Computed values

At the DFT-PBE level, lanthanum on the cerium site in hexagonal CeAuSn (No. 186) (25% La) (remark: doubtful) shows a c of 7.722 Å.
At the DFT-PBE level, substitutional phosphorus in trigonal elemental selenium (1 in 27) (remark: doubtful: the k-mesh, or the interpolation on it, may be too coarse) shows a c of 5.047 Å and a relative change in volume per atom of -3.752 %.